r²SCAN predicts that La6RhAg5 (Cmmm) has a wavelength of the dip in R(λ) of 660 nm and a R at the reflectance dip of 46 %.
r²SCAN gives CaNiPtGe2 (I-4m2, tetragonal) a wavelength of the dip in R(λ) of 510 nm and a R at the reflectance dip of 38 %.
r²SCAN predicts that SrPd4Au2 (I4/mmm) has a wavelength of the dip in R(λ) of 420 nm and a R at the reflectance dip of 43 %.
r²SCAN+rVV10 predicts that TaTeSe (P2_1/m, monoclinic) has a wavelength of the dip in R(λ) of 440 nm and a R at the reflectance dip of 25 %.
r²SCAN predicts that Zr2As2TeS (Imm2, orthorhombic) has a wavelength of the dip in R(λ) of 420 nm and a R at the reflectance dip of 41 %.
r²SCAN gives TiNiRuIr (Pmmm, orthorhombic) a wavelength of the dip in R(λ) of 730 nm and a R at the reflectance dip of 61 %.
r²SCAN predicts that Y2Au4ZnGa3 (P-4m2, tetragonal) has a wavelength of the dip in R(λ) of 400 nm and a R at the reflectance dip of 40 %.
r²SCAN gives Ni6Cu2N (Fm-3m) a wavelength of the dip in R(λ) of 530 nm and a R at the reflectance dip of 50 %.
r²SCAN+rVV10 gives CaZnBi2 (I4/mmm) a wavelength of the dip in R(λ) of 740 nm and a R at the reflectance dip of 36 %.
r²SCAN gives Sr2RhPd4Sb3 (P-4m2, tetragonal) a wavelength of the dip in R(λ) of 440 nm and a R at the reflectance dip of 29 %.
r²SCAN+rVV10 predicts that LaY2Bi3 (Immm, orthorhombic) has a wavelength of the dip in R(λ) of 670 nm and a R at the reflectance dip of 40 %.
r²SCAN gives Sr2Pd3CuAl4 (P-4m2, tetragonal) a wavelength of the dip in R(λ) of 650 nm and a R at the reflectance dip of 71 %.
r²SCAN gives Ni2InSi (P63/mmc) a wavelength of the dip in R(λ) of 460 nm and a R at the reflectance dip of 36 %.
r²SCAN predicts that ThSiSe (I4/mmm, tetragonal) has a wavelength of the dip in R(λ) of 650 nm and a R at the reflectance dip of 31 %.
r²SCAN predicts that NaCd4As3 (R-3m, rhombohedral) has a wavelength of the dip in R(λ) of 530 nm and a R at the reflectance dip of 35 %.
r²SCAN predicts that Sr2Ni3PdAs4 (P-4m2, tetragonal) has a wavelength of the dip in R(λ) of 440 nm and a R at the reflectance dip of 25 %.